Computed values

wet-etch step in which aqueous F⁻ together with NH₄⁺ breaks the Si-Ge bond of Si(GeH₃)₂(OH)-GeH₃ (cluster model for SiGe), 1 M pre-complexed etchant, +3 explicit H2O, associative route; ωB97M-V/SMD//B3LYP-D4 (remark: this method missed its lab check); Gibbs energy of the reactant complex relative to the separated reactants (25 °C) 18.5 kJ/mol; Gibbs energy of the first intermediate relative to the separated reactants (adduct, 25 °C) 30.9 kJ/mol; Gibbs energy of the second transition state relative to the separated reactants (Si-Ge breaks, 25 °C) 45.1 kJ/mol; Gibbs energy of the second intermediate relative to the separated reactants (with the bond broken and a new group on the center, 25 °C) 33.9 kJ/mol; Gibbs energy of the third transition state relative to the separated reactants (H transfer, 25 °C) 39.3 kJ/mol; Gibbs energy of the product complex relative to the separated reactants (25 °C) -52.0 kJ/mol
wet-etch step in which HF in water breaks the Si-N bond of the SiCN cluster model SiF₃-N(CH₃)SiH₃, associative pathway, 3 additional explicit waters, etchant concentration 1 mol/L; ωB97M-V/SMD//B3LYP-D4 (remark: this method missed its lab check); Gibbs energy of the reactant complex relative to the separated reactants (25 °C) 30.3 kJ/mol; Gibbs energy of the first transition state relative to the separated reactants (Si-F forms and H transfer, 25 °C) 33.6 kJ/mol; Gibbs energy of the first intermediate relative to the separated reactants (adduct, 25 °C) 8.7 kJ/mol; Gibbs energy of the second intermediate relative to the separated reactants (adduct, 25 °C) -28.2 kJ/mol; Gibbs energy of the third transition state relative to the separated reactants (Si-O forms, 25 °C) -16.9 kJ/mol; Gibbs energy of the third intermediate relative to the separated reactants (adduct, 25 °C) -55.7 kJ/mol
the aqueous cleavage of the Si-Si bond of SiH2(NH2)-SiH3 (a cluster model of silicon-rich nitride) by HF2⁻, 3 further explicit waters, etchant at 1 mol/L, associative path; ωB97M-V/SMD//B3LYP-D4 (remark: this method missed its lab check); Gibbs energy of the reactant complex relative to the separated reactants (25 °C) 31.7 kJ/mol; Gibbs energy of the first transition state relative to the separated reactants (Si-F forms, 25 °C) 40.0 kJ/mol; Gibbs energy of the first intermediate relative to the separated reactants (adduct, 25 °C) -21.3 kJ/mol; Gibbs energy of the second transition state relative to the separated reactants (Si-F forms, 25 °C) 3.5 kJ/mol; Gibbs energy of the second intermediate relative to the separated reactants (adduct, 25 °C) -19.8 kJ/mol; Gibbs energy of the third transition state relative to the separated reactants (Si-Si breaks, 25 °C) 8.0 kJ/mol
reaction of the SiGe model cluster GeH₃-SiH₃ with OH⁻ and N(CH₃)₄⁺ in water that breaks the Ge–Si bond, adduct-free direct pathway, 1 M etchant as a preformed complex, 3 added explicit waters; ωB97M-V/SMD//B3LYP-D4 (remark: this method missed its lab check); Gibbs energy of the reactant complex relative to the separated reactants (25 °C) 26.0 kJ/mol; Gibbs energy of the first transition state relative to the separated reactants (Ge-O forms and Ge-Si breaks, 25 °C) 102.9 kJ/mol; Gibbs energy of the intermediate relative to the separated reactants (with the bond broken and a new group on the center, 25 °C) 93.5 kJ/mol; Gibbs energy of the second transition state relative to the separated reactants (H transfer, 25 °C) 108.3 kJ/mol; Gibbs energy of the product complex relative to the separated reactants (25 °C) 15.3 kJ/mol
wet-chemical oxidation of the Si-H bond in Si(OH)₃-H with an aqueous H₂SO₅ solution, 1 mol dm⁻³ preassociated etchant, 3 further water molecules treated explicitly, oxidation in more than one elementary step; ωB97M-V/SMD//B3LYP-D4 (remark: this method missed its lab check); Gibbs energy of the reactant complex relative to the separated reactants (25 °C) 15.7 kJ/mol; Gibbs energy of the first transition state relative to the separated reactants (Si-O forms and 2 H transfers, 25 °C) 52.9 kJ/mol; Gibbs energy of the intermediate relative to the separated reactants (adduct, 25 °C) 49.0 kJ/mol; Gibbs energy of the second transition state relative to the separated reactants (H-O forms, Si-H breaks, O-O breaks and 2 H transfers, 25 °C) 100.1 kJ/mol; Gibbs energy of the product complex relative to the separated reactants (25 °C) -443.2 kJ/mol
scission by HF(aq) with HCl(aq) of the Si–N bond in the Si(NHSiH₃)(NH₂)₂-NHSiH₃ cluster model of SiN_x, 1 M pre-complexed etchant, +3 explicit H2O, associative route; ωB97M-V/C-PCM//B3LYP-D4 (remark: this method missed its lab check); Gibbs energy of the reactant complex relative to the separated reactants (25 °C) -38.3 kJ/mol; Gibbs energy of the first transition state relative to the separated reactants (Si-F forms, 25 °C) -11.9 kJ/mol; Gibbs energy of the first intermediate relative to the separated reactants (adduct, 25 °C) -115.7 kJ/mol; Gibbs energy of the second transition state relative to the separated reactants (Si-O forms, 25 °C) -71.2 kJ/mol; Gibbs energy of the second intermediate relative to the separated reactants (adduct, 25 °C) -75.7 kJ/mol; Gibbs energy of the third transition state relative to the separated reactants (2 H transfers, 25 °C) -63.0 kJ/mol
wet-etch step in which HF in water breaks the In-O bond of the In₂O₃ cluster model InCl₂(H₂O)-OIn(OH)₂(H₂O), 3 extra explicit H2O, [etchant] = 1 M, incoming ligand coordinates to the metal first; ωB97M-V/SMD//B3LYP-D4 (remark: this method missed its lab check; includes the metal's uptake of water; the metal may hold too few waters; forms with a further bridge, which can be much lower, were left out); Gibbs energy of the reactant complex relative to the separated reactants (25 °C) -60.2 kJ/mol; Gibbs energy of the first transition state relative to the separated reactants (In-F forms, 25 °C) -39.8 kJ/mol; Gibbs energy of the intermediate relative to the separated reactants (with the bond whole and a new group other than water on the metal, 25 °C) -80.5 kJ/mol; Gibbs energy of the second transition state relative to the separated reactants (In-O breaks, 25 °C) -43.8 kJ/mol; Gibbs energy of the product complex relative to the separated reactants (25 °C) -55.2 kJ/mol
the aqueous cleavage of the Si-O bond of SiF3-OSn(OH)3 (a cluster model of a silicate of Sn) by acid hydrolysis with H3O⁺, 3 further explicit waters, etchant at 1 mol/L, associative path; ωB97M-V/SMD//B3LYP-D4 (remark: this method missed its lab check; includes the metal's uptake of water; the metal may hold too few waters; forms with a further bridge, which can be much lower, were left out); Gibbs energy of the reactant complex relative to the separated reactants (25 °C) -35.4 kJ/mol; Gibbs energy of the first transition state relative to the separated reactants (Si-O forms and H transfer, 25 °C) -7.1 kJ/mol; Gibbs energy of the first intermediate relative to the separated reactants (adduct, 25 °C) -22.6 kJ/mol; Gibbs energy of the second intermediate relative to the separated reactants (adduct, 25 °C) -21.7 kJ/mol; Gibbs energy of the third transition state relative to the separated reactants (Si-O breaks, 25 °C) -6.6 kJ/mol; Gibbs energy of the product complex relative to the separated reactants (25 °C) -18.3 kJ/mol